First-principles data

crystal & functional & result \\
\hline
In for Si in plane 3 (site 4, with 4 Si as neighbours) at a contact of amorphous Ti0.33Si0.67 on Si, sample 2 & HSE06 + spin-orbit coupling & segregation energy relative to the bulk -1.08 eV; change in n-type Schottky barrier height 0.442 eV \\
O2/Ta(110) with 3/8 ML coadsorbed oxygen (beside the pair) & the mean of r2SCAN and BEEF-vdW & O2 dissociation activation energy E_a 0.00 eV; O2 dissociative chemisorption energy -9.30 eV; surface work function φ prior to O2 adsorption 4.73 eV \\
O/Rh(1 ML)/Pt(111) (300 L O2 dosed at 600 K) & kinetic Monte Carlo on the mean of r2SCAN and BEEF-vdW & Θ(O) 0.74 ML \\
a Σ11(113) grain boundary in Cu with O in hole 1 and O in hole 2 & r2SCAN & E_seg per defect -0.82 eV; γ_GB -2.12 J/m^2; volume expansion per unit boundary area 1.75 Å; specific grain boundary resistance 1.437 fΩ m² \\
sample 4 of the Si/amorphous Hf0.50Si0.50 junction with Si replaced by B at site 1 of the film (neighbour shell of 3 Hf and 3 Si) & HSE06 + spin-orbit coupling & segregation energy relative to the bulk -0.93 eV; change in n-type Schottky barrier height -0.120 eV \\
Ge-site P impurity in the amorphous overlayer of Ti0.62(Si,Ge)0.38/Si0.5Ge0.5 contact sample #1 (site #4, neighbors Ti ×4, Ge ×1, Si ×2) & HSE06 + spin-orbit coupling & segregation energy relative to the bulk -1.48 eV; change in n-type Schottky barrier height 0.014 eV \\
Si(OH)(NH2) insertion into H3Si-PH2 & CCSD(T) at the basis limit & precursor complex binding energy 7.36 kJ/mol; ΔE‡ for insertion 85.57 kJ/mol; energy change of the reaction -118.50 kJ/mol \\
substitutional S on Si site 1 of plane 2, with 4 Si nearest neighbors, in sample 14 of an amorphous Ti0.50Si0.50 contact to Si & r2SCAN (our DFT code, on VASP's structure, k points: 4) & segregation energy relative to the bulk -2.07 eV; change in n-type Schottky barrier height -0.09 eV \\